Computed values

Task: estimate the TASK on r2SCAN geometries result for InP (F-43m) with Te on 3.7% of the P sites (7.3×10²⁰ cm⁻³) (periodic array of neutral dopants, at the undoped r2SCAN+rVV10 lattice, no spin-orbit coupling) (remark: not checked against measurements).
Answer: number of free electrons per dopant 1

Q: What does HSE06+rVV10 on r2SCAN+rVV10 geometries give for single Cu atom on freestanding 1H-WSe2 monolayer with an Se divacancy formed by removing the top and bottom Se atoms of one column (remark: not checked against measurements)?
A: The barrier to pass through the sheet from where it lands is 2.86 eV.

Q: What does LAK + Boltzmann transport with a constant mean free path give for Sr2Rh in Fm-3m (crystal structure from r2SCAN) (remark: the same calculation in r2SCAN missed its lab check; the lattice has imaginary phonons at 295 K in one or more functionals)?
A: The ordinary weak-field Hall coefficient at 295 K (negative if electron-like) is -1.14 ×10⁻¹⁰ m³/C.

Q: What does binary-encounter-Bethe (BEB) theory on Hartree-Fock orbitals with an ωB97M-V threshold give for gaseous Bi(NH2)3 (name: triamidobismuth) (remark: not checked against measurements)?
A: The total electron-impact ionization cross section at 10 eV is 0.289 Å², the total electron-impact ionization cross section at 12 eV is 0.904 Å², the total electron-impact ionization cross section at 15 eV is 2.39 Å², the total electron-impact ionization cross section at 20 eV is 4.97 Å², the total electron-impact ionization cross section at 30 eV is 8.66 Å² and the total electron-impact ionization cross section at 50 eV is 11.7 Å².

Task: estimate the PBEsol ΔSCF on r2SCAN+rVV10 geometries result for a Cl atom (in ClH2Si; bonded to Si, and to Ti of the surface) of reacted SiH2Cl2 (split into ClH2Si (on Ti) and Cl (on Ti)) on bare TiN(100) (coverage 0.86 per nm²) (remark: not checked against measurements; other products may be lower).
Answer: core-level Cl 2p3/2 binding-energy shift (relative to Cl bonded to Si in gaseous SiH2Cl2, after adding the adsorbate-free surface's work function) -4.06 eV

Task: estimate the transition-state theory on r2SCAN+rVV10 result for the reaction Hf(NMe2)4 → Hf(NMe2)3* + NMe2* (Hf(NMe2)4 = tetrakis(dimethylamido)hafnium) at a full inhibitor layer of acetylacetone (enol) (bound by Hacac → C5H7O2* + ½ H2; 2.7 per nm²) on bare Co(0001) (1.47 nm² cell, gas at 10 Pa) (remark: not checked against measurements; a structure isn't fully relaxed; from a constrained structure, not a true saddle; with estimated vibrations).
Answer: log10 of the prefactor of the reaction from the adsorbed state in s⁻¹ (250 °C) 9.9 and log10 of the rate constant of the reaction from the adsorbed state in s⁻¹ (250 °C) -25.8

Q: What does r2SCAN + T-matrix and Boltzmann transport give for Te on Sb's site in zinc-blende GaSb in F-43m (charge +1, no free-carrier scattering, 1e20 defects/cm³) (remark: this method missed its lab check on dopants that give free carriers; the defect's scattering is probably a little low)?
A: The lattice thermal conductivity at 300 K (with only the defect's force-constant change) is 32.5 W/(m K).

Task: estimate the ωB97M-V//ωB97X-D3(BJ) result for Br atom loss from gas-phase SiFBrI⁻ to give SiFI⁻ (remark: not checked against measurements).
Answer: dissociation energy at 0 K 4.04 eV